Cu2Mg2Sr3As4 in P-3m1, #164 | HISS | theoretical band gap 1.30 eV
Al3In2P5 in I-4m2, #119 | r2SCAN | theoretical band gap 1.70 eV
Zn2Au2ZrSr in P-3m1, #164 | r2SCAN | theoretical band gap 0.00 eV
HfZrTi2S8 in P3m1, -1% uniaxial strain along [11-20] | HISS | theoretical band gap 1.36 eV
Sr2Zn2In2Al3Ga in C2, on the lattice of Sr2Zn2In2Cd3Ga | r²SCAN+rVV10 | theoretical band gap 0.00 eV
NbTi2C2Si in P6_3mc, #186 | HSE06 | theoretical band gap 0.00 eV
V2HfC2 in Immm, #71 | HSE06 | theoretical band gap 0.00 eV
Sc2AgAsSe2 in I-4m2, #119 | PBE0 | theoretical band gap 2.61 eV